Computed values

We ran hybrid DFT (HSE06) on Ti_Sc in KNa2ScBr6 [R3, no. 146] (1-in-4 replacement) and found that its lattice parameter along the a axis is 7.438 angstrom, its lattice parameter c is 20.22 angstrom, its average distance from the impurity site to the 6 nearest atoms is 2.609 angstrom and its lattice volume change on a per-atom basis is -0.498 %.
When La2Pd4P3 [I-4m2, no. 119] is calculated with DFT (r2SCAN), the lattice parameter along the a axis is 4.192 angstrom, the lattice parameter c is 19.37 angstrom, the mass density is 7.771 g/cm^3, the average nearest-neighbor distance is 2.571 angstrom and the min. internuclear distance is 2.337 angstrom.